Simulation summary

compound; symmetry; method; cell volume per atom [Å3/atom]
Hf3PN; Cmcm; SevenNet-l3i5 (machine-learned potential); 15.4